Simulation summary

| crystal | method | remark | ideal work of separation [J m-2] |
|---|---|---|---|
| tetragonal strontium orthotitanate (001) covered by cubic ruthenium aluminide (110) | r²SCAN+rVV10 | this method failed a lab check: work of separation | 0.985 |